{"formula": "Sn4S3Se2Te3", "sg": "P3m1, No. 156", "case": "neutral sulfur-on-tin antisite (site 2 of 4), 36-atom cell, μi = μi(pure element)", "xc": "r²SCAN+SOC", "remark": "doubtful: it includes the strain energy of another functional's geometry", "formation energy [eV]": 1.43}
{"formula": "Li2IrCl6", "sg": "R-3, No. 148", "xc": "rVV10", "lowest optical phonon at the zone centre (negative if imaginary) [cm⁻¹]": 87.28}
{"formula": "NdTeCl", "case": "(001) film, about 8 Å thick", "xc": "DFT (PBEsol)", "lattice constant a [Å]": 4.408, "mean distance to the nearest neighbour [Å]": 3.037, "height between the outermost atoms [Å]": 5.958}
{"formula": "Hf4Pt3Au", "sg": "Pm, No. 6", "case": "substitutional mercury on the gold site, 1/4 substitution", "xc": "MS0", "density of states within about 0.4 eV of the Fermi level [states/eV per atom]": 0.601}
{"formula": "CaHfCu4Al2", "sg": "P-6m2", "case": "W substituting for Hf, 1 in 4", "xc": "r2SCAN meta-GGA", "substitution energy [eV]": 2.21}
{"formula": "La2YO3", "sg": "P-3m1, No. 164", "xc": "r2SCAN meta-GGA", "volume [Å³/atom]": 15.9}
{"formula": "KCd2F5", "sg": "Immm", "case": "Br substituting for F (3-fold site), 1 in 20", "xc": "r2SCAN meta-GGA", "substitution energy [eV]": 2.95}
{"formula": "Sr4Mg3Al", "sg": "P4/mmm, No. 123", "case": "(110) facet, film thickness 11.4 Å", "xc": "DFT (PBEsol)", "remark": "doubtful", "density of states within about 0.2 eV of the Fermi level [states/eV per atom]": 1.078}
{"formula": "Nb2Ni3Si", "sg": "R-3m, No. 166", "case": "neutral nickel-on-niobium antisite, 24-atom cell, μi = μi(pure element)", "xc": "MS-B86bl", "remark": "doubtful: it includes the strain energy of another functional's geometry", "formation energy [eV]": 0.24}
{"formula": "CaNi3Al2", "sg": "P6/mmm, No. 191", "case": "substitutional zirconium on the calcium site, 1/6 substitution", "xc": "vdW-DF3-opt2", "density of states within about 0.4 eV of the Fermi level [states/eV per atom]": 0.497}
{"formula": "K3ReH6", "sg": "Fm-3m, No. 225", "case": "substitutional strontium on the potassium site (6-fold site), 1/12 substitution", "xc": "r2SCAN meta-GGA", "remark": "doubtful: the cells may differ in a second way, such as a distortion that only some of them made, so their differences needn't come from the stated change", "substitution energy [eV]": -0.71}
{"formula": "Sr3PdCu", "sg": "P2_1/m, No. 11", "xc": "SevenNet-0 (machine-learned potential)", "formation energy [eV/atom]": -0.30}
{"formula": "La4Ir3Cu", "sg": "Pmm2, No. 25", "case": "neutral copper-on-iridium antisite (site 2 of 3), 32-atom cell, μi = μi(pure element)", "xc": "MS-PBEl", "remark": "doubtful: it includes the strain energy of another functional's geometry", "formation energy [eV]": 0.39}
{"formula": "MgY6Ru5", "sg": "Immm, No. 71", "case": "(001) facet, film thickness 21.6 Å", "xc": "MACE-MPA-0 (machine-learned potential)", "surface energy [J/m2]": 1.27}
{"formula": "CdHg4Te5", "sg": "Cm", "case": "In substituting for Hg (site 2 of 2), 1 in 12", "xc": "HSE06 hybrid DFT", "calculated gap between filled and empty levels [eV]": 0.000}
{"formula": "Sr2Ca2SbBiO", "sg": "I4mm", "case": "(100) surface, 11.9 Å film", "xc": "DFT (PBEsol)", "surface energy [J/m2]": 0.94}
{"formula": "Ca3Cu2Al7", "sg": "C2/m, No. 12", "case": "(100) facet, film thickness 13.5 Å", "xc": "DFT (PBEsol)", "calculated band gap [eV]": 0.00}
{"formula": "2H-MoSSe", "sg": "P6_3mc, No. 186", "case": "freestanding sheet, layer count 3", "xc": "r²SCAN+D3(BJ)", "remark": "doubtful", "electron affinity [eV]": 5.80}
{"formula": "Cd5ZnS4Te2", "sg": "Pmm2, No. 25", "xc": "DFT (PBEsol)", "volume [Å³/atom]": 26.7}
{"formula": "L10 VRh", "case": "(101) facet, film thickness 8.7 Å", "xc": "rev-vdW-DF2", "work function [eV]": 4.99}
{"formula": "NbZn2Ga", "sg": "P4/mmm, No. 123", "case": "neutral gallium-on-niobium antisite, 32-atom cell, μi = μi(pure element)", "xc": "PET-MAD-S 1.6 (machine-learned potential)", "formation energy [eV]": 2.49}
{"formula": "SrHfZr2N4", "sg": "R3m", "case": "Pb substituting for Zr (site 2 of 2), 1 in 8", "xc": "DFT (PBEsol)", "substitution energy [eV]": 6.83}
{"formula": "AuAsO4", "sg": "I-4", "case": "(100) surface, 6.0 Å film", "xc": "MACE-MPA-0 (machine-learned potential)", "surface energy [J/m2]": 0.32}
{"formula": "CuAg3N4C4O4", "sg": "P-1, No. 2", "xc": "TM", "remark": "doubtful: it includes the strain energy of another functional's geometry", "formation energy [eV/atom]": 0.41}